Simulation summary

compound & space group & case & method & remark & result \\
\hline
cluster of 4 Cu atoms on Rh(111) & - & non-reacted adsorption configuration & r2SCAN+rVV10 & this method missed its lab check; the slab's magnetism may be an artefact & energy of the heaped or upright form less the flat-lying form 0.98 eV \\
zinc telluride (ZnTe) & No. 216 & substitutional Sb on the Zn site & HSE06 & - & dNN(Sb–Te) at q = +2 2.82 Å; off-centre displacement of the Sb atom at charge +2 0.03 Å; dNN(Sb–Te) at q = +1 2.86 Å; off-centre displacement of the Sb atom at charge +1 0.28 Å; dNN(Sb–Te) at q = 0 2.82 Å; off-centre displacement of the Sb atom at charge 0 1.11 Å \\
OH-terminated α-cristobalite SiO2(101) bearing 4.9 single Si–OH groups per square nanometer & - & F atom (in C2H5F4W; bonded to W) of the adsorbed product of the step O-WF5* + BEt3 → O-WEtF4* + BEt2F (earlier: WF6 binds at O-H and loses F as HF), coverage = 0.61/nm2 & r2SCAN ΔSCF on r2SCAN+rVV10 geometries & not checked against measurements; the product may have lower forms; less sure, as electrons probably drifted into a level that the hole pulls down & F 1s binding energy shift relative to F bonded to W in gas-phase WF6 -1.43 eV; electronic relaxation part of the fluorine 1s XPS shift, referenced to F attached to W in WF6 vapour -0.96 eV \\
otherwise hydrogen-covered silicon (001)-(2×1) surface & - & reaction Ge2H6(g) → GeH3* + GeH3* (dissociative adsorption; GeH3 goes to the Si atom and GeH3 to the Sb atom) at the two atoms of one dimer (bare Si and bare Sb), surface cell area 2.36 nm² & HSE06-D3(BJ)//r2SCAN+rVV10 & not checked against measurements; other bonds change too; the surface rearranged as it relaxed & ΔE_rxn from the separated reactants to the product -0.62 eV \\
diffusion of the Al vacancy along the coincidence interface of IrAl(110) with Ta-terminated WC-type TaN(0001) & - & coincidence-site match of 9:16 surface cells, θ = 5.9°, TaN strain -0.4%, -4.2% & PBEsol & the same calculation in r2SCAN missed its lab check; an idealized interface; the vacancy's energy stays off the bulk's even in the second layer & energy change on moving the defect from bulk IrAl to the boundary (negative if energetically favourable) 0.87 eV \\
half-Heusler MgPdSb & F-43m & (110) top surface, current in that plane and perpendicular to [1-10], single crystal with fully diffuse surfaces & r2SCAN + a Boltzmann size-effect model & not checked against measurements; its bulk resistivity comes from a calculation that missed its lab check & resistivity of a 5 nm wide square wire at 295 K 30.1 μΩ·cm; resistivity of a 10 nm wide square wire at 295 K 20.6 μΩ·cm; resistivity of a 20 nm wide square wire at 295 K 15.4 μΩ·cm \\
O vacancy near the Si(001)/SiO2 boundary (model no. 2) & - & 1.4 Å into the Si from interface 1, total charge 0, reaction: Si-Si + NH3 → Si-NH2 + H-Si & r2SCAN+rVV10 & one path at one site in one model; the bonds that change differ from those named; may include a change elsewhere in the stack; not checked against measurements & Ea,fwd 1.16 eV; reverse barrier 0.81 eV; reaction energy, ΔE 0.35 eV \\
substitutional Cl on the O site in amorphous In-Ga-O (In:Ga = 1:5) & - & fourfold oxygen site, bonds before substitution 1.91, 2.06 and 2.07 Å to Ga and 2.33 Å to In, εF at the CBM, ½Cl2 and ½O2 as references & HISS & a learned potential made the glass; not checked against measurements; one site in one model; includes a lasting rearrangement of the glass & defect formation energy, q = +1 2.50 eV; defect formation energy, q = -1 3.39 eV \\